DFT results

Q: What does HSE06 give for Au on Sn's site in rutile SnO2 in P42/mnm (charge -1, spin 1, about D2h symmetry, nucleus: O with 3 Sn at 2.04 to 2.08 Å, 4.7 Å from the atom with the most spin, mean of 2 alike) (remark: the ground state is unsure)?
A: The N$_p$↑ − N$_p$↓ in the atom's PAW sphere is 0.010 electrons.

Task: estimate the r²SCAN+rVV10//rev-vdW-DF2 result for the MoO$_2$(acac)2* → MoO(acac)2* + O* step on the (110) facet of Mo with a preadsorbed Si layer of 11.4 per nm² (1.75 nm² cell, acac: acetylacetonate) (remark: the same calculation in rev-vdW-DF2 missed its lab check on clean surfaces' barriers; the surface itself rearranges; only an estimate, as no saddle converged).
Answer: forward barrier E$_a$,fwd, referenced to the adsorbed reactant 1.24 eV and TS energy vs. gas-phase reactant -2.66 eV

Task: estimate the r²SCAN+rVV10 result for the band of the bend of OH bonded to Ga and In (the lower in wavenumber of 2 such; one mode per cell) at the reacting site before the step O-H* + Si(OEt)4 → O-Si(OEt)3* + EtOH on amorphous InGaZnO$_4$ surface with 6.9 OH groups per nm² (slab model with a cell area of 1.2 nm²) (remark: such values missed their lab check in r2SCAN+rVV10; one small patch, and a learned potential made the glass; less sure, as it couples to atoms that were held).
Answer: harmonic frequency 392 1/cm and harmonic vibrational frequency upon H-to-D isotopic substitution 317 1/cm

Task: estimate the r²SCAN+rVV10//rev-vdW-DF2 result for the reaction Ti(CH$_3$)Cl$_3$* + SiCl$_3$* → Ti(CH$_3$)Cl$_2$* + SiCl$_4$* on C49-TiSi$_2$(021) with Si termination (axis convention a < c < b) (remark: this method puts whole depositions too far uphill; an adsorbed state has a lower form, perhaps behind a barrier; the surface itself rearranges).
Answer: Δ$_r$E for separately adsorbed species -0.31 eV

Q: What does r²SCAN+rVV10 give for Cl-exchanged Ge(100)-(2×1):H (one H per dimer atom) with 1.6 H per nm² converted to Cl (in-plane supercell area: 1.28 nm2) (remark: this method missed its lab check on level shifts)?
A: The E$_{VBM}$ − E$_{vac}$ for the upper half of the slab is -5.49 eV and the lowest unoccupied eigenvalue of the upper half of the slab, aligned to the vacuum level is -4.11 eV.

Task: estimate the PBEsol result for Ru substituting for Al at the coincidence interface of NiAl(110) with Ru(0001) (one solute atom per 0.93 nm², with Ru strained -0.2% and -2.2% to fit a 8:15 surface-cell match at 30° rotation) (remark: not checked against measurements; an idealized interface, with no sites tried inside the Ru).
Answer: min E$_{seg}$ vs. substitutional solute in bulk NiAl (E$_{seg}$ < 0: segregation favored) -0.29 eV

Task: estimate the HSE06 on r²SCAN geometries result for a Zn atom (neighbours O at 1.88, 1.88 and 1.90 Å; nearest metal Zn at 2.63 Å; 2.14 Å from the defect) at an O vacancy (charge +2; the missing O was bonded to 2 In and 2 Zn; nearest metals Zn at 2.1 Å, In at 2.2 Å, In at 2.6 Å, Zn at 2.8 Å and Zn at 3.1 Å) in amorphous In-Ga-Zn oxide (In:Ga:Zn = 5:1:6) (remark: such values missed their lab check; a learned potential made the glass).
Answer: ⁶⁷Zn NMR quadrupolar coupling parameter C_Q 58.2 MHz and η$_Q$ 0.10

Task: estimate the r²SCAN+rVV10 with HSE06 band edges result for K incorporated on the Sb sublattice (K$_{Sb}$) in orthorhombic Sb$_2$S$_3$ (substitutional on Wyckoff site 4c, surrounded by 6 sulfur atoms at a mean 2.84 Å, atoms taken from and returned to the pure elements) (remark: not checked against measurements).
Answer: formation energy (E$_F$ = E$_g$/2) -1.75 eV and defect charge state q (E$_F$ at midgap) -2 e

Q: What does transition-state theory on r²SCAN+rVV10 give for the etch step (*O)SiF3 + HBr(g) → *OH + SiBrF3(g) (HBr breaking the last Si-O back bond; once the site has reacted with 2 HF) on hydroxylated α-cristobalite SiO$_2$(101) (4.9 OH/nm², single silanols) (lateral cell size: 1.63 nm²) (remark: this method missed its lab check on barriers; a higher saddle may lie on the way; the saddle covers only a later part of the step)?
A: The log10 of the rate constant in s⁻¹ for reaction from the adsorbed state at 25 °C is -10.1, the log10 of the rate constant in s⁻¹ for reaction from the adsorbed state at 250 °C is -0.2 and the log10 of the rate constant in s⁻¹ for reaction from the adsorbed state at 600 °C is 5.2.

Task: estimate the DD-PBE0 on HSE06 geometries result for Ge on Zr's site next to Mg on Zr's site in monoclinic ZrO2 in P21/c (charge -1, spin 1/2, about C1 symmetry, nucleus: Zr with 7 O at 2.04 to 2.29 Å, 6.69 Å from the atom with the most spin) (remark: this charge is never the stable one; the isotropic part lacks core polarization).
Answer: anisotropic component (A∥ − A$_{iso}$)/2 of the ⁹¹Zr hyperfine tensor -0.24 MHz

Q: What does transition-state theory on rev-vdW-DF2 give for a single Ga adatom on bare cubic TaN(100), distorted (remark: the same calculation in r2SCAN+rVV10 missed its lab check on barriers; a soft, vacancy-free slab, unlike the real crystal)?
A: The surface-diffusion hop rate per path, lowest-barrier direction, 25 °C is 5.4e+06 s⁻¹, the surface-diffusion hop rate per path, lowest-barrier direction, 100 °C is 6.8e+07 s⁻¹, the surface-diffusion hop rate per path, lowest-barrier direction, 250 °C is 1.2e+09 s⁻¹ and the surface-diffusion hop rate per path, lowest-barrier direction, 400 °C is 5.9e+09 s⁻¹.

Q: What does LAK on r²SCAN geometries give for an O atom (bonded to 1 In and 3 Zn; 2.93 Å from the defect) at an O vacancy holding one H (charge +1; as H on metal; the missing O was bonded to 2 In and 1 Zn; nearest metals Zn at 1.8 Å, In at 2.0 Å, In at 2.3 Å, In at 3.2 Å and Zn at 3.5 Å) in amorphous In-Zn oxide (In:Zn = 1:2) (remark: such values missed their lab check; a learned potential made the glass; the sign means little, as η is near 1)?
A: The ¹⁷O NMR quadrupolar coupling parameter C_Q is -2.17 MHz.

Task: estimate the optB86b-vdW on r²SCAN geometries result for Pd incorporated on the Al sublattice (Pd$_{Al}$) in Ni$_2$Al$_3$ in P$\bar{3}$m1 (lowest-energy inequivalent site) (remark: not checked against measurements).
Answer: solution energy of Pd relative to bulk Pd and bulk Al 0.84 eV

Q: What does r²SCAN+rVV10 give for a (001) superlattice of rock-salt MgO and ZnO (2 and 1 cation planes in turn, stress-free, space group I4/mmm) (remark: not checked against measurements)?
A: The O contribution to the valence band maximum is 0.67, the Zn contribution to the valence band maximum is 0.33, the normalized projection of the CBM onto Zn atoms is 0.46, the normalized projection of the CBM onto O atoms is 0.41 and the normalized projection of the CBM onto Mg atoms is 0.12.

Task: estimate the LAK on r²SCAN geometries result for an O vacancy with one H 3.4 Å away (charge 0; as H on metal; the missing O was bonded to 2 In and 2 Ga; the metals nearest to the vacant site are In at 2.2 Å, In at 2.3 Å, Zn at 2.4 Å, In at 2.7 Å and Ga at 3.2 Å) in amorphous In-Ga-Zn-O (In:Ga:Zn = 2:3:1) (remark: not checked against measurements; a learned potential made the glass; this form is never the stable one in HSE06).
Answer: standard deviation of the full EPR spectrum due to In, Ga and H hyperfine splittings 297.8 mT, root-mean-square width of the entire electron spin resonance spectrum arising from indium, gallium and hydrogen hyperfine interactions (neglecting the nucleus that broadens it most) 139.2 mT and unpaired-spin participation ratio relative to the cell size (about 170 atoms) 0.061

Q: What does LAK on r²SCAN geometries give for an O atom (bonded to 3 In and 1 Zn; 2.91 Å from the defect) at an O vacancy holding one H (charge +1; as H on metal; the missing O was bonded to 3 In; nearest metals In at 2.1 Å, In at 2.2 Å, In at 2.6 Å, Ga at 2.7 Å and Ga at 3.2 Å) in amorphous In-Ga-Zn-O (In:Ga:Zn = 2:1:3) (remark: such values missed their lab check; a learned potential made the glass)?
A: The ¹⁷O NMR quadrupolar coupling parameter C_Q is 2.18 MHz.

Task: estimate the LAK on r²SCAN geometries result for an O atom (bonded to 2 In and 2 Ga at 1.87 to 2.45 Å) in non-crystalline In-Ga oxide of metal composition In:Ga = 3:1 (quenched, defect-free, sample ID 6) (remark: such values missed their lab check; a learned potential made the glass).
Answer: ¹⁷O NMR quadrupolar coupling parameter C_Q 2.87 MHz

Task: estimate the ωB97X-D3(BJ) result for the gas-phase protolysis Ti(CH3)Cl3 + H2O2 → Ti(CH3)(OOH)Cl2 + HCl.
Answer: new Ti–O bond length in the first product 1.85 angstrom, Mayer bond order (MBO) of the newly formed Ti–O bond in the first product 1.27, net atomic charge of Ti in the first product by Hirshfeld partitioning 0.47 e, length of the new hydrogen–chlorine bond in the second reaction product 1.28 angstrom and BO_Mayer(H–Cl) of the new bond in product 2 0.99

Task: estimate the HSE06 result for Sr on Hf's site next to Ti on Hf's site in monoclinic HfO2 in P21/c (charge -1, spin 1/2, about C1 symmetry, nucleus: Hf with 7 O at 1.98 to 2.31 Å, 2.2 Å from the atom with the most spin) (remark: this charge is never the stable one; the isotropic part lacks core polarization).
Answer: ¹⁷⁷Hf principal hyperfine coupling constant (smallest in magnitude) -18.6 MHz, hafnium-177 hyperfine interaction tensor eigenvalue with the middle absolute value -19.9 MHz and ¹⁷⁷Hf principal hyperfine coupling constant (largest in magnitude) -21.2 MHz

Q: What does HSE06 give for Sb incorporated on the Zn sublattice (Sb$_{Zn}$) in wurtzite ZnO (spin magnetic moments of 0 and 1 μB in charge states +3 and +2, respectively, metastable in charge state +3) (remark: one charge is never the lowest (negative U))?
A: The (2+/3+) thermodynamic transition level above the valence band edge is 1.22 eV and the (2+/3+) thermodynamic transition level below the conduction band edge is 1.33 eV.

Task: estimate the LC-ωPBE-D3(BJ)/SMD//B3LYP-D4 result for hydrolytic cleavage of the germanium–silicon bond of the SiGe model compound Ge(SiH$_3$)$_3$-SiH$_3$ facilitated by aqueous H$_3$PO$_4$ (1 M etchant, +3 explicit H2O, direct reaction, no adduct formed) (remark: this method missed its lab check; ωB97M-V's barriers for Ge and SiGe are far above those from measured etch rates).
Answer: free energy of activation ΔG$_{act}$ (25 °C, max. rise from reactants or any prior minimum) 200.5 kJ mol⁻¹ and log₁₀(k$_{TST}$/s⁻¹) per bond (25 °C, [etchant] = 1 M) -22.3

Q: What does rev-vdW-DF2 give for the reaction Ir(hfac)(CO)2* + O* → Ir(CF3C(O)CC(CF3)O)(CO)2* + OH* on Ir(100) (hfac: hexafluoroacetylacetonate) (remark: this method missed its lab check)?
A: The E$_{act}$ vs. separately adsorbed reactants is 1.10 eV.

Q: What does HSE06 give for Ru on Zn's site in Zn4SeS3 in P-43m (an ordered alloy, with the pure elements as reservoirs) (remark: a hybrid suits this metal reservoir poorly; not checked against measurements)?
A: The formation energy (E$_F$ = E$_g$/2) is 2.89 eV, the defect charge state q (E$_F$ at midgap) is 0.00 e, the defect formation energy at the valence band maximum (q = +2) is 1.31 eV, the defect formation energy at the valence band maximum (q = +1) is 1.78 eV, the defect formation energy at the valence band maximum (q = 0) is 2.89 eV and the defect formation energy at the valence band maximum (q = -1) is 4.96 eV.

Q: What does DD-PBE0 give for O at an interstitial site in amorphous Ga-Zn oxide (Ga:Zn = 1:2 at. ratio) (site that relaxes to a peroxide ion in charge state 0, with one O bonded to two Ga at 1.94 and 1.94 Å and the second O to two Zn at 2.05 and 2.06 Å, E$_F$ = E$_{CBM}$, μ referenced to ½O$_2$) (remark: a learned potential made the glass; not checked against measurements, and a related check on crystals missed; a single hole may be bound too weakly; one site in one model)?
A: The E$_{form}$, charge state -1 is -0.69 eV.